DFT results

Mo on Si's site in 4H-SiC in P63mc (4H polytype, quasi-cubic (k) Si site, charge +2, no free-carrier scattering, 1e20 defects/cm³) was studied in PBEsol (partly with r2SCAN force constants) + T-matrix and Boltzmann transport (remark: the same calculation in r2SCAN missed its lab check on dopants that give free carriers; from a small supercell, whose images affect the defect strongly), where its mode-averaged phonon scattering rate at 2 THz due solely to defect-induced mass disorder equals 0.59 ns⁻¹, its mode-averaged phonon scattering rate at 3 THz due solely to defect-induced mass disorder equals 4.2 ns⁻¹, its mode-averaged phonon scattering rate at 4 THz due solely to defect-induced mass disorder equals 25 ns⁻¹, its mode-averaged phonon scattering rate at 6 THz due solely to defect-induced mass disorder equals 300 ns⁻¹, its mode-averaged phonon scattering rate at 8 THz due solely to defect-induced mass disorder equals 75 ns⁻¹ and its mode-averaged phonon scattering rate at 12 THz due solely to defect-induced mass disorder equals 59 ns⁻¹.